Simulation summary

At the hybrid DFT (HSE06) level, interstitial P in B4C (Cm) (remark: a lower state may be missing; this method missed its lab check) shows a highest stable charge of 3 e and a lowest stable charge of -3 e.
At the hybrid DFT (HSE06) level, Nb_Al in tetragonal ordered In₀.₅Al₀.₅P (P-4m2, No. 115) (remark: a charge may not be stable) shows a highest stable charge of 2 e.